Computed values

| Formula | Case | Theory | Remark | Harmonic vibrational frequency (intensity-weighted average) [1/cm] |
|---|---|---|---|---|
| OH-terminated α-cristobalite SiO2(101) with 4.9 single Si-OH groups per nm² | band of the antisymmetric Si-O stretch of O bonded to C and Si (mixed with the O-C stretch of CH3 bonded to O; 2 modes per cell) at the reacting site after the step O-H* + Si(nPr)(OMe)3 → O-Si(OMe)3* + C3H8, cell area 1.6 nm² | PBEsol | such values missed their lab check in r2SCAN+rVV10; the product may have lower forms | 854 |